Computed values

According to r2SCAN+rVV10, C8H7FO2 (P21/c) has an E above hull of 219 meV per atom, a cohesive energy of the solid of 5.07 eV/atom and a crystal density of 1.54 g/cc.
According to r²SCAN, ordered Mg0.2Zn0.8Se (P3m1, no. 156) has a linear pressure coefficient of Eg of 64.7 meV/GPa, a calculated band gap volume deformation potential of -3.95 eV, a calculated hydrostatic deformation potential of the lowest direct gap (dE/d ln V) of -3.95 eV and a K of 61.1 GPa.
According to r2SCAN+rVV10, C24H28LiN8S4Sm (I-4, no. 82) has a size of the S NMR quadrupolar coupling CQ of 31.8 MHz and a max. NQR freq. (S) of 16.4 MHz.
According to r²SCAN, RbLiTeO3·2H2O (P1) has a mean Bader charge on rubidium atoms of 0.89 e, a mean Bader charge on lithium atoms of 0.90 e, a mean Bader charge on hydrogen atoms of 0.63 e, a mean Bader charge on tellurium atoms of 2.23 e and a mean Bader charge on oxygen atoms of -1.31 e.
At the r²SCAN level, NaCaTmF6 (P3) shows a minimum thulium–fluorine bond distance d_min of 2.24 Å, a minimum sodium–fluorine bond distance d_min of 2.28 Å and a minimum calcium–fluorine bond distance d_min of 2.37 Å.
At the r2SCAN+U level, the lithium iron fluoride LiFeF6 (P42nm, no. 102) shows a volume per atom of 11.5 Å³ per atom.
At the r2SCAN+U level, InPu2Br6 (P-31m) shows a principal component of the electric field gradient at the indium site of -0.55 ×10²¹ V/m², a ηQ(In) of 0.15, a size of the In NMR quadrupolar coupling CQ of 10.3 MHz, a max. NQR freq. (In) of 1.72 MHz, a principal component of the electric field gradient at the bromine site of -8.79 ×10²¹ V/m² and a ηQ(Br) of 0.40.
At the r²SCAN level, the lanthanum iron platinum arsenide La2FePt3As4 (P-4m2, no. 115) shows a La 5d PDOS per atom integrated over occupied states of 2.2, a normalized first moment of the occupied La 5d projected density of states about EF of -3.12 eV, a La 4f PDOS per atom integrated over occupied states of 0.2, a normalized first moment of the occupied La 4f projected density of states about EF of -2.01 eV, a Fe 3d PDOS per atom integrated over occupied states of 6.7 and a normalized first moment of the occupied Fe 3d projected density of states about EF of -2.63 eV.
At the r2SCAN+rVV10 level, cubic CsCdCl3 (Pm-3m) shows an energy separation between the two highest valence bands of 0.00 eV.
According to r2SCAN+rVV10, CaMgSbI (R-3m, no. 166) has an energy separation between the two highest valence bands of 0.00 eV.
At the r2SCAN+SOC level, the barium copper hafnium sulfide BaCu2HfS4 (I222, no. 23) shows a VB spin splitting of 0.00 meV, a k-linear spin-splitting coefficient of the valence band of 0.09 eV Å and a spin splitting of the conduction band of 80 meV.
At the r2SCAN shifted to the HSE06 gap level, KVO2(SO4)·H2O (P212121, no. 19) shows a refractive index extrapolated to infinite wavelength of 1.81, a high-frequency dielectric constant ε∞ of 3.29, a 589 nm refractive index of 1.88, a long-wavelength Δn of 0.055, a birefringence value (Δn) at λ = 589 nm of 0.078 and a V-number of 15.